DFT results

Crystal, Symmetry, System, Functional, Remark, Charge-state transition level (4-/7-) referenced to the VBM [eV]
HfZrO4, Pc, "W on Hf's site next to a vacancy of Zr, an ordered alloy", PBE0, some electrons of W_Hf–v_Zr(-7) may be the host's own; W_Hf–v_Zr(-7) may not be converged; a level of W_Hf–v_Zr may be missing, 5.79